According to HSE06 hybrid DFT, a Ga vacancy near the interface of pseudomorphic Al0.5Ga0.5N on GaN(0001) (6.0 Å into the Al0.5Ga0.5N from interface 2, the N face, (000-1), of GaN against Al0.5Ga0.5N, at a site bonded to 4 N) (remark: one site in one model; a metastable level; the defect moves or rebonds away from this site; a broken-symmetry spin state; this method missed its lab check; includes rebonding) has a Franck–Condon (vertical) charge transition level, +2 → +1, above the GaN valence band edge of 2.67 eV, a reorganization energy in the final charge state, q = +2 → +1 of 2.51 eV and a ΔQ (+2/+1) of 10.6 amu^½ Å.

According to ωB97M-V//ωB97X-D3(BJ), gaseous SiF2(SMe)⁺ (cation of: difluoro(methanethiolato)silicon) has a ground-state 2S + 1 value of 1.

According to r²SCAN with HSE06 band edges, C at the Ta position in B-Ta₂O₅ (remark: such peaks were too low in GaN; this method missed its lab check on levels) has a PL band maximum ħω_max for radiative capture of a CBM electron in charge state 0 of 2.20 eV.

According to BEEF-vdW on rescaled rev-vdW-DF2 geometries, atomic H on the ferromagnetic Co(0001) surface (H coverage 2.1 atoms/nm², lowest-energy site) (remark: the same calculation in rev-vdW-DF2 missed its lab check on pure metals) has an adsorption energy of H relative to ½ H₂(g) (negative = exothermic) of -0.34 eV.

According to r2SCAN meta-GGA, Na3B20 (Cmmm) (r2SCAN structure, axes c < a < b) has an areal ballistic conductance for transport normal to the (111) plane of 0.230 ×10¹⁵ S/m².

According to rev-vdW-DF2, substitutional Ge on the Si site 3.5 Å below the Ni-terminated δ-Ni₂Si(100) surface (indices refer to a cell with b < a < c) (remark: this method missed its lab check on pure metals; the clean slab may be magnetic) has a substitution energy of Ge for Si relative to bulk Ge and bulk Si of 0.74 eV.

At the ωB97M-V/SMD//B3LYP-D4 level, the SiHF₂-GeH₃ cluster model of SiGe at the second transition state of silicon–germanium bond scission by OH⁻ in aqueous medium (3 further explicit waters, etchant at 1 mol/L, associative path; at this point: Si-Ge breaks) shows a Si-Ge Wiberg bond order (bond to the leaving group) of 0.23, an intrinsic atomic orbital (IAO) charge on the Si center of 1.71 e and an IAO partial charge of the leaving germanium atom of -0.34 e.

According to optB88-vdW//rev-vdW-DF2, SiI₂OC(CH₃)(CHC(CH₃)(O))* → acac* + SiI₂* on the Si-terminated (011) surface of MnP-type RhSi (b < a < c) (acac: acetylacetonate) (remark: the same calculation in rev-vdW-DF2 missed its lab check) has an activation energy from the adsorbed reactant of 1.26 eV.

According to r²SCAN+rVV10, the band of the C-C stretch of CH bonded to two C and Hf (mixed with the bend of CH bonded to two C and Hf; C-C stretch of CH3 bonded to C; the 3rd highest in wavenumber of 3 such; 2 modes per cell) at the reacting site after the step O-H* + Hf(MeCp)2Me(OMe) → O-Hf(MeCp)2(OMe)* + CH4 on hydroxylated α-cristobalite SiO₂(101) (single silanols, 4.9 OH/nm²) (lateral cell size 1.6 nm²) (remark: such values missed their lab check in r2SCAN+rVV10; the product may have lower forms) has a lowest harmonic normal-mode frequency within the band of 1258 cm⁻¹ and a harmonic wave number of the uppermost mode in the band of 1274 cm⁻¹.

At the r2SCAN meta-GGA level, a Zn atom (bonded to 4 O; 3.49 Å from the defect) at an O vacancy holding two H (charge +2; as one H on metal and a hydroxyl; the missing O was bonded to 2 In and 2 Ga; nearest metals Ga at 1.8 Å, Ga at 2.2 Å, In at 2.4 Å, In at 2.5 Å and Zn at 3.5 Å) in amorphous mixed oxide of indium, gallium and zinc in the atomic proportions 4:2:3 (remark: not checked against measurements; a learned potential made the glass; without the cell's charged background, about 0.2 eV higher per unit of positive charge; with the core hole its sign may differ) shows an initial-state ΔBE(Zn 1s) vs. the Zn mean in the defect-free film of 0.15 eV and an initial-state zinc 1s core-electron binding energy minus that of the same atom without the defect of -0.20 eV.

At the HSE06 hybrid DFT level, a substitutional Tc impurity in Si (charge +1, spin 1, about Td symmetry, nucleus: Si with 3 Si at 2.36 Å and 1 Tc at 2.42 Å, 2.42 Å from the atom with the most spin, mean of 4 alike) (remark: not fully relaxed; the isotropic part lacks core polarization) shows an isotropic ²⁹Si hyperfine parameter A_iso of 29.4 MHz and a ²⁹Si dipolar hyperfine coupling T (A∥ = a_iso + 2T) of 2.39 MHz.

According to HSE06 ΔSCF on r²SCAN geometries, an In atom (neighbours O at 2.06, 2.13, 2.14, 2.19 and 2.22 Å; nearest metal Ga at 3.00 Å; 3.96 Å from the defect) at an O vacancy (charge +2; the missing O was bonded to 3 In and 1 Ga; nearest metals In at 1.7 Å, Ga at 2.5 Å, In at 2.5 Å, In at 2.6 Å and Zn at 3.0 Å) in amorphous InGaZnO4 of low density (5.53 g/cm³) (remark: not checked against measurements; a learned potential made the glass; includes a lasting rearrangement of the glass; without the cell's charged background, about 0.2 eV higher per unit of positive charge) has a ΔEB(In 3d) with respect to the pristine-film In average of 0.21 eV.

According to r2SCAN meta-GGA, the complex formed by N at the O position and an O vacancy in ZnO (charge -1, Cs symmetry, local vibrational mode: the highest of 3) (remark: its lab check passed, but had no case like this) has a harmonic vibrational frequency of 637 cm⁻¹ and a harmonic frequency ω with nitrogen-15 substituted for the defect's nitrogen-14 atom of 619 cm⁻¹.

At the scalar-relativistic r²SCAN level, a neutral Mo atom interacting with a neutral Ba atom in vacuum (lowest-energy spin-unrestricted solution found) shows a number of unpaired electrons (nα − nβ) at r = 0.35 Å of 2, a number of unpaired electrons (nα − nβ) at r = 0.4 Å of 2, a number of unpaired electrons (nα − nβ) at r = 0.45 Å of 2, a number of unpaired electrons (nα − nβ) at r = 0.5 Å of 2, a number of unpaired electrons (nα − nβ) at r = 0.6 Å of 2 and a number of unpaired electrons (nα − nβ) at r = 0.7 Å of 4.

According to r2SCAN meta-GGA, Nb at the Hf position in monoclinic HfO₂ (P2₁/c) (charge state +1) (remark: such values missed their lab check) has an initial-state O 1s BE shift vs. pristine bulk (one atom, 4.4 Å from defect center) of 0.29 eV.

At the r²SCAN with a full core hole level, an O atom (neighbours In at 2.07 Å (which has 5 O), In at 2.10 Å (6 O), In at 2.16 Å (6 O)) in amorphous mixed oxide of indium, gallium and zinc in the atomic proportions 10:1:1 (defect-free, melt-quenched sample 2, broadened by 1 eV, energy scale aligned to the experimental peak of ZnO) (remark: not checked against measurements; a learned potential made the glass) shows an absolute height of the 1st of 3 peaks in the oxygen K-edge absorption spectrum of 1.03 Mb, an oxygen K-edge photoabsorption cross section at peak 2 of 3 of 0.81 Mb and a σ_abs at the 3rd of 3 O K-edge peaks of 0.63 Mb.

At the r²SCAN (VASP) level, Bi substituting for Au at the (111) coherent twin boundary in cubic Au (Fm3̄m) shows a relaxation volume at a bulk-like site far from the fault plane of 11.4 Å^3.

According to r²SCAN-D4//ωB97X-D3(BJ), electron-attachment-induced SiH₃O loss from gas-phase SiF(OSiH₃) giving SiF⁻ (remark: not checked against measurements) has an Eth (thermochemical, 0 K) of 4.42 eV.

According to RPBE//rev-vdW-DF2, SiH₃OC(CH₃)(CHC(CH₃)(O)) on Mo(111) (remark: the same calculation in rev-vdW-DF2 missed its lab check; a lower, chelated state may have been missed) has an E_ads (negative if bound) of -1.75 eV and a formation energy referenced to gas-phase CH₄, H₂O, SiH₄ and H₂ of 4.45 eV.

According to ωB97M-V//ωB97X-D3(BJ), the gas-phase dissociative electron attachment e⁻ + LaCl2(NMe2) → LaCl2 + NMe2⁻ (remark: not checked against measurements) has an Eth (thermochemical, 0 K) of 3.31 eV.

At the r²SCAN+rVV10 level, a surface Al atom (bonded to 3 O, and to N of the adsorbate; 0.5 Å above the adsorbate-free surface's top heavy atom) beside the adsorbed product of the step SiMe2(NMe2)2 → SiMe2(NMe2)* + NMe2* on bare α-Al2O3(0001) (coverage 0.73 per nm²) (remark: the product may have lower forms) shows a shortest Al-O bond distance of 1.75 Å, a longest Al–O bond length of 1.78 Å and a surface–adsorbate Al–N bond length of 1.82 Å.

At the optB88-vdW//rev-vdW-DF2 level, the reaction NiCp(NO)(g) + 2 SiH3CH3(g) → NiSi2(s) + CpH(g) + HCHO(g) + 3/2 H2(g) + CH3(g) + NH3(g) (remark: this method missed its lab check, putting depositions too far uphill) shows a ΔEel for the reaction of -0.08 eV, a Gibbs free energy change at 200 °C for gaseous reactants and products each at 1 bar of -1.58 eV, a Gibbs free energy change at 300 °C for gaseous reactants and products each at 1 bar of -1.89 eV and a Gibbs free energy change at 400 °C for gaseous reactants and products each at 1 bar of -2.20 eV.

At the rev-vdW-DF2 on r²SCAN+rVV10 geometries level, free-standing defect-free graphene with one Ir adatom, at 4% biaxial tensile strain (remark: the same calculation in r2SCAN+rVV10 missed its lab check) shows an adsorption energy at the most stable site, relative to the isolated atom (positive = bound) of 1.83 eV and an energy at the penetration transition state, referenced to the free atom of 3.14 eV.

According to r²SCAN+rVV10, tricarbonyl(trimethylenemethane)ruthenium adsorbed on a full inhibitor layer of acetylacetone (enol) (bound by Hacac → C5H7O2* + ½ H2; 2.4 per nm²), less one molecule per cell, on bare Pt(111) (1.67 nm² cell) (remark: not checked against measurements) has an energy of molecular adsorption, with negative values meaning bound of -2.78 eV.